{"formula": "wurtzite GaN", "sg": "P63mc", "case": "Al on Ga's site next to Ge on Ga's site, charge +1", "xc": "r2SCAN", "Bader atomic charge at a single N site (distance to defect centre: 1.1 Å) [e]": -1.78, "Bader atomic charge at a single N site (distance to defect centre: 2.1 Å) [e]": -1.81, "⟨q_Bader⟩ over 2 N atoms at 2.5 Å from the defect centre [e]": -1.61, "⟨q_Bader⟩ over 2 Ga atoms at 2.7 Å from the defect centre [e]": 1.62, "⟨q_Bader⟩ over 2 Ga atoms at 2.8 Å from the defect centre [e]": 1.62, "⟨q_Bader⟩ over 2 N atoms at 3.0 Å from the defect centre [e]": -1.81}